HISS run on near-interface C_Si defect in SiO2/4H-SiC(1-100), 5.8 Å into the amorphous SiO2 from interface 1, at a site bonded to 4 O, Fermi level at the VBM of 4H-SiC, against graphite and Si (remark: one site in one model; its depth differs with its charge; not checked against measurements) finished: defect formation energy in charge state +1 = 7.48 eV, defect formation energy in charge state -1 = 12.27 eV
RPBE//r2SCAN+rVV10 run on amorphous SiO2 surface bearing 4.1 OH groups per nm², reaction O-H* + O-GeH3* → (O)2GeH2* + H2 (later ligand exchange; following O-H* + Ge2H6 → O-GeH3* + GeH4; the grafted Ge is bonded to one O of the surface; GeH3 = germyl), 1.45 nm² cell (remark: not checked against measurements; may be largely strain; one patch of a glass that a learned potential made) finished: reaction energy including product desorption = 0.24 eV, reaction energy with products still adsorbed = 0.27 eV, desorption energy of the gaseous product = -0.03 eV